r²SCAN run on SnSi5C3Ge3 (Pmm2), V_{C}^× defect (site 3 of 3), calculated in a cell of 48 atoms finished: mean outward relaxation of the nearest neighbours around the defect = -0.056 Å, largest displacement of a host atom = 0.268 Å
LAK run on KRhSe2 (P-3m1), (10-10) surface, 6.6 Å thick finished: calculated minimum direct energy gap = 0.671 eV
DFT-LDA run on Ge10Si5C (Pm), Si_{C}^× defect, 64-atom cell, μi = μi(pure element) (remark: doubtful: it includes the strain energy of another functional's geometry) finished: defect formation enthalpy ΔHf = -3.31 eV
GGA-PBEsol run on WMoGe4 (P4/mmm), (110) surface, 4.7 Å thick finished: electronic DOS in a window of about ±0.2 eV centered on the Fermi energy = 0.717 states/eV per atom
vdW-DF3-opt2 run on Mn5Co (P-62m), (10-10) surface, 14.7 Å thick finished: electron work function = 4.63 eV
r²SCAN+D3(BJ)-ATM run on Pd2GeO6 (C2/m) finished: ΔEf = -0.86 eV atom⁻¹
SevenNet-l3i5 (machine-learned potential) run on MgHfRh4Zn2 (P4/mmm), Hf_{Rh}^× defect, 32-atom cell, μi = μi(pure element) finished: defect formation enthalpy ΔHf = 1.24 eV
r²SCAN run on Nb2V2C3 (R3m), Ta_{Nb} defect (6-fold site), substitution level 1/8 finished: electronic DOS in a window of about ±0.4 eV centered on the Fermi energy = 0.549 states/eV per atom
OFR2 run on Ta6VC7 (R-3m), W substituting for Ta (site 1 of 3), 16.7% W finished: electronic DOS in a window of about ±0.4 eV centered on the Fermi energy = 0.383 states/eV per atom
MVS run on Ga2Te5 (Cmc21) finished: me* = 0.35 mₑ
HSE run on TiRhCu (I4mm), V_{Ti}^× defect, 27-atom cell, μi = μi(pure element) (remark: doubtful: it includes the strain energy of another functional's geometry) finished: defect formation enthalpy ΔHf = 3.97 eV
r²SCAN run on stannite Cu2HgSiTe4 (I-42m), Pd substituting for Cu, 12.5% Pd finished: unit-cell parameter a = 6.142 Å, c-axis length = 11.94 Å, mean dopant-site bond length (CN = 4) = 2.621 Å, change in average atomic volume = 0.495 %
r²SCAN run on Pd3V2S8, P_{S} defect (3-fold site) in a sheet, 12.5% P doping (remark: doubtful) finished: electron work function = 6.61 eV
r²SCAN run on K2NaLiAg4I8 (P222) (remark: doubtful: the cell and its end members may not have kept one structure) finished: mixing energy relative to KLiAg2I4 and KNaAg2I4 in the I222 structure = 4.535 meV atom⁻¹
r²SCAN50 run on SbTe (P-3m1), Cr_{Sb} defect (site 3 of 3), substitution level 1/18 finished: calculated largest eigenvalue gap in the neighborhood of the Fermi level = 1.232 eV, calculated E_LUMO − E_HOMO = 1.232 eV, net spin magnetization integrated over the cell = 3 Bohr magnetons, largest on-site spin moment = 4.066 Bohr magnetons
PET-OMat-S (machine-learned potential) run on ThRuSi3 (I4mm), V_{Si}^× defect (5-fold site), 25-atom cell, μi = μi(pure element) finished: defect formation enthalpy ΔHf = 2.28 eV
r²SCAN run on K3HfTa2O9 (P-3m1), neutral C interstitial, 45-atom cell (remark: doubtful: the average over energy may be far from the value at the Fermi level itself, and can even change the other way) finished: electronic DOS in a window of about ±0.4 eV centered on the Fermi energy = 0.061 states/eV per atom
DFT-LDA run on Sr2CaMgCl8 (Immm) finished: harmonic mean of the directional hole effective masses = 2.248 mₑ, max. Γ phonon freq. (computed cell) = 294.7 cm-1
MS0 run on Sn3Bi12S19Cl2 (Cm), middle dopant–dopant configuration (remark: doubtful: it includes the strain energy of another functional's geometry) finished: defect–defect interaction energy (negative if attractive) = 0.561 eV
PET-OMat-S (machine-learned potential) run on A15 Nb3Ge, Na_{Ge} defect, substitution level 1/8 finished: energy of substitution = 4.95 eV
GW (G₀W₀@r²SCAN) run on tetragonal BaTiO3 (P4mm), S substituting for O (next to 1 Ti), 8.33% S finished: calculated largest eigenvalue gap in the neighborhood of the Fermi level = 3.187 eV, calculated E_LUMO − E_HOMO = 3.187 eV; vs observed: BaTiO3 (P4mm): band gap 3.3 eV (n-type)
GGA-PBEsol run on Sc5Ni4Zn (P4/mmm), (110) surface, 8.9 Å thick finished: electronic DOS in a window of about ±0.2 eV centered on the Fermi energy = 0.777 states/eV per atom
DFT-LDA run on ZrTiCoGe (Pmc21) finished: calculated energy gap = 0.00 eV
EV93 run on ZnTe (P6_422), Mo_{Zn} defect, substitution level 1/12 finished: calculated largest eigenvalue gap in the neighborhood of the Fermi level = 0.463 eV, calculated E_LUMO − E_HOMO = 0.463 eV; vs observed: undoped ZnTe (F-43m): band gap 2.26 eV (bulk)